At the DD-PBE0 on HSE06 geometries level, Mo on the Ti site (Mo_Ti) in tetragonal strontium titanium oxide (I4/mcm) (charge 0, spin 1, about C4h symmetry, nucleus: Ti with 6 O at 1.88 to 1.99 Å, 3.9 Å from the atom with the most spin, mean of 2 alike) (remark: hardly checked against measurements for such a metal; much of the isotropic part may be the PAW potential's error; some of the distortion may be the host's own; the orbital term is left out, and may be large) shows an isotropic part of the ⁴⁷Ti hyperfine tensor of 2.26 MHz.